Computed values

güggenite (Cu2MgO3), substitutional aluminum on the magnesium site, 1/8 substitution by r2SCAN+SOC -> ΔE_sub -0.99 eV
ZnCrSF5 in P1, substitutional gallium on the zinc site (4-fold site), 1/4 substitution by rMS-RPBEl (remark: doubtful: it includes the strain energy of another functional's geometry) -> ΔE_sub -0.83 eV
VNbSb4 in Cm, substitutional titanium on the niobium site, 1/6 substitution by r2SCAN -> ΔE_sub -0.21 eV
Cu3Sn in P63/mmc, Ga substituting for Cu, 1 in 18 by SG4 (remark: doubtful: it includes the strain energy of another functional's geometry) -> ΔE_sub 0.31 eV
PdAl3 in Pnma, Ge substituting for Al (9-fold site), 1 in 24 by HSE06 -> ΔE_sub 0.65 eV
GeSi5 in P2, substitutional indium on the germanium site, 1/8 substitution by N12 (remark: doubtful: it includes the strain energy of another functional's geometry) -> ΔE_sub 1.54 eV
AuHf3N in R-3m, substitutional phosphorus on the nitrogen site, 1/7 substitution by MACE-MPA-0 (machine-learned potential) -> ΔE_sub 3.83 eV
Sn3ZnPt4Ca2 in C222, substitutional indium on the tin site (4-fold site), 1/9 substitution by r2SCAN (remark: doubtful: it relaxed to a cell whose proportions differ from the given one's by over 8%) -> ΔE_sub 0.14 eV
AgIn5S4Se4 in P-42m, N substituting for Se, 1 in 8 by LDA (remark: doubtful: it includes the strain energy of another functional's geometry) -> ΔE_sub 2.39 eV
ordered GaTe0.25Se0.625S0.125 in P1, substitutional arsenic on the tellurium site (site 2 of 2), 1/4 substitution by PET-OMat-S (machine-learned potential) (remark: doubtful: it includes the strain energy of another functional's geometry) -> ΔE_sub 0.71 eV
ordered Sn0.125Ge0.75Si0.125 in I-4, substitutional aluminum on the germanium site (site 2 of 3), 1/24 substitution by r2SCAN+rVV10 -> ΔE_sub 0.35 eV
Sn4PdRhCa2 in Amm2, substitutional copper on the rhodium site, 1/4 substitution by r2SCAN -> ΔE_sub 1.30 eV
ordered In0.75Ga0.25Se in P3m1, substitutional lead on the gallium site, 1/4 substitution by LDA (remark: doubtful: it includes the strain energy of another functional's geometry) -> ΔE_sub 1.15 eV
Pt4Cu3Al in C2/m, Co substituting for Pt, 1 in 16 by r2SCAN+rVV10 (remark: doubtful: it includes the strain energy of another functional's geometry) -> ΔE_sub 0.96 eV
Pd2B in Pnnm, substitutional zinc on the palladium site, 1/16 substitution by PBEsol -> ΔE_sub 1.13 eV
ZrTi2N3 in P-3m1, Pb substituting for Zr, 1 in 8 by PET-OMat-S (machine-learned potential) -> ΔE_sub 7.11 eV
Tl2PdFBr3 in Amm2, I substituting for Br (site 1 of 2), 1 in 12 by SevenNet-l3i5 (machine-learned potential) (remark: doubtful: it includes the strain energy of another functional's geometry) -> ΔE_sub 0.30 eV
D022 InPd3, substitutional calcium on the palladium site (site 2 of 2), 1/24 substitution by WC (remark: doubtful: it includes the strain energy of another functional's geometry) -> ΔE_sub -0.39 eV
SnCu2SrSb2 in P-3m1, substitutional germanium on the antimony site, 1/8 substitution by r2SCAN+SOC -> ΔE_sub 0.53 eV
Zn2AgSr3Ba3 in P31m, substitutional indium on the zinc site, 1/6 substitution by r2SCAN -> ΔE_sub -0.96 eV
InMg2SrGe in I4mm, substitutional calcium on the magnesium site, 1/10 substitution by PBEsol -> ΔE_sub 0.21 eV
RuSrBa2O6 in R-3, substitutional sulfur on the oxygen site, 1/18 substitution by HSE06 (remark: not the ground state) -> ΔE_sub 1.89 eV
AgInGa5 in P4/mmm, Mg substituting for Ag, 1 in 8 by HSE06 (remark: doubtful) -> ΔE_sub -0.40 eV
ordered In0.5Al0.5As0.75Sb0.25 in P3m1, substitutional tellurium on the antimony site, 1/4 substitution by r2SCAN (remark: doubtful) -> ΔE_sub 0.36 eV
Zr5Sc3N8 in R-3m, substitutional oxygen on the nitrogen site (next to 3 Sc and 3 Zr), 1/16 substitution by SevenNet-l3i5 (machine-learned potential) -> ΔE_sub -1.86 eV
tau-manganese aluminum in P4/mmm, substitutional palladium on the aluminum site, 1/16 substitution by HSE06 (remark: doubtful) -> ΔE_sub -1.56 eV
ZrNi4In in F-43m, Co substituting for Ni, 1 in 16 by r2SCAN -> ΔE_sub 0.52 eV
InCu in P6_3/mmc, substitutional tin on the indium site, 1/12 substitution by r2SCAN+D3(BJ)+SOC (remark: doubtful: it includes the strain energy of another functional's geometry) -> ΔE_sub 0.19 eV
Al2In5N3As4 in R3m, substitutional zinc on the indium site (site 5 of 5), 1/15 substitution by r2SCAN -> ΔE_sub -0.25 eV
Sn3Pd2RuMg3 in P-62m, substitutional gallium on the tin site, 1/9 substitution by PET-MAD-S 1.6 (machine-learned potential) -> ΔE_sub -0.05 eV
beryllium selenide in P4/nmm, substitutional phosphorus on the selenium site, 1/16 substitution by rVV10 -> ΔE_sub 1.98 eV
Sr2Pt4AlGe3 in P-4m2, In substituting for Ge (4-fold site), 1 in 12 by r2SCAN+SOC -> ΔE_sub 0.19 eV